Simulation summary

The Li-Li pair (Li_Mg–Li_Mg) in magnesia (MgO) (charge -1, spin 1/2, about C2v symmetry, nucleus: Mg with 6 O at 2.09 to 2.17 Å, 4.59 Å from the atom with the most spin, mean of 2 alike) was studied in HSE (remark: HSE06, which gave the structure, may spread the hole too far; the isotropic part lacks core polarization), where its smallest-magnitude principal value of the ²⁵Mg hyperfine tensor equals 0.31 MHz, its principal value of A(²⁵Mg) with the second-largest magnitude equals 0.69 MHz and its magnesium-25 hyperfine interaction along the principal axis of strongest coupling equals 0.70 MHz.

Mg on B's site next to Si on B's site in h-BN (space group P63/mmc) (at the measured lattice, charge +1, spin 1/2, about C1 symmetry, nucleus: Mg with 4 N at 1.92 to 2.19 Å, part of the defect, 2.0 Å from the atom with the most spin) was studied in HSE (remark: the isotropic part lacks core polarization), where its smallest-magnitude principal value of the ²⁵Mg hyperfine tensor equals 5.32 MHz, its principal value of A(²⁵Mg) with the second-largest magnitude equals 7.51 MHz and its magnesium-25 hyperfine interaction along the principal axis of strongest coupling equals 7.86 MHz.

B on Si's site next to Mg on Si's site in 4H-SiC (space group P63mc) (4H polytype, charge -1, spin 1, on the quasi-cubic site of Si and the quasi-cubic site of Si, about C1 symmetry, nucleus: Mg with 4 C at 2.08 to 2.16 Å, part of the defect, 2.16 Å from the atom with the most spin) was studied in HSE (remark: the ground state is unsure; the isotropic part lacks core polarization), where its smallest-magnitude principal value of the ²⁵Mg hyperfine tensor equals 0.56 MHz, its principal value of A(²⁵Mg) with the second-largest magnitude equals 1.49 MHz and its magnesium-25 hyperfine interaction along the principal axis of strongest coupling equals 6.35 MHz.